{"formula": "tetragonal CuHfTi", "sg": "No. 107", "case": "+3% uniaxial strain parallel to [100]", "xc": "PET-OMat-S (machine-learned potential)", "remark": "without LO-TO splitting", "highest-frequency Γ mode without LO–TO splitting [cm^-1]": 239}
{"formula": "MnPtCu2", "sg": "I4/mmm", "xc": "PET-OMat-S (machine-learned potential)", "remark": "without LO-TO splitting", "highest-frequency Γ mode without LO–TO splitting [cm^-1]": 228}
{"formula": "trigonal Mg2O4Sn", "sg": "No. 164", "xc": "r²SCAN", "remark": "without LO-TO splitting", "highest-frequency Γ mode without LO–TO splitting [cm^-1]": 741}
{"formula": "tetragonal NbPt2", "sg": "No. 139", "xc": "r²SCAN", "remark": "without LO-TO splitting", "highest-frequency Γ mode without LO–TO splitting [cm^-1]": 171}
{"formula": "tetragonal AlZr2", "sg": "No. 140", "case": "+3% uniaxial strain parallel to [100]", "xc": "r²SCAN", "remark": "without LO-TO splitting", "highest-frequency Γ mode without LO–TO splitting [cm^-1]": 368}
{"formula": "hexagonal NNi3", "case": "ε_biax = +2.4% in the (10-10) plane", "xc": "PET-OMAD-S (machine-learned potential)", "remark": "without LO-TO splitting", "highest-frequency Γ mode without LO–TO splitting [cm^-1]": 630}
{"formula": "rhombohedral InO2V", "sg": "No. 166", "case": "shear strain of +4.5% between the [0001] and [1-100] directions", "xc": "r²SCAN", "remark": "without LO-TO splitting", "highest-frequency Γ mode without LO–TO splitting [cm^-1]": 500}
{"formula": "cubic Fe3Ge", "sg": "No. 221", "case": "[111] axis strained by -3%, remaining dimensions unchanged", "xc": "HSE06", "remark": "without LO-TO splitting", "highest-frequency Γ mode without LO–TO splitting [cm^-1]": 314}
{"formula": "hexagonal Al3Ca3In2Zn", "sg": "No. 189", "xc": "SevenNet-0 (machine-learned potential)", "remark": "without LO-TO splitting", "highest-frequency Γ mode without LO–TO splitting [cm^-1]": 247}
{"formula": "monoclinic HfSeTe", "sg": "No. 12", "xc": "r²SCAN+rVV10", "remark": "without LO-TO splitting", "highest-frequency Γ mode without LO–TO splitting [cm^-1]": 206}
{"formula": "CeSnO4", "sg": "P4/mmm", "case": "-4.5% biaxial strain in the (001) plane", "xc": "SevenNet-l3i5 (machine-learned potential)", "remark": "without LO-TO splitting", "highest-frequency Γ mode without LO–TO splitting [cm^-1]": 600}
{"formula": "rhombohedral CdIn4P4Se", "sg": "No. 160", "xc": "PBEsol", "remark": "without LO-TO splitting", "highest-frequency Γ mode without LO–TO splitting [cm^-1]": 323}
{"formula": "monoclinic Cu2S2Sc2SeTe", "sg": "No. 8", "xc": "MACE-MPA-0 (machine-learned potential)", "remark": "without LO-TO splitting", "highest-frequency Γ mode without LO–TO splitting [cm^-1]": 283}
{"formula": "InGaS2", "sg": "R3m", "case": "-1% uniaxial strain along [0001]", "xc": "PET-OMat-S+D3(BJ) (machine-learned potential)", "remark": "without LO-TO splitting", "highest-frequency Γ mode without LO–TO splitting [cm^-1]": 330}
{"formula": "tetragonal In2Se4Zn", "sg": "No. 111", "case": "ε_biax = -1% in the (001) plane", "xc": "PBEsol", "remark": "without LO-TO splitting", "highest-frequency Γ mode without LO–TO splitting [cm^-1]": 215}
{"formula": "hcp Ag", "sg": "P63/mmc", "case": "+6.75% shear strain between [0001] and [11-20]", "xc": "PET-OMat-S (machine-learned potential)", "remark": "without LO-TO splitting", "highest-frequency Γ mode without LO–TO splitting [cm^-1]": 162}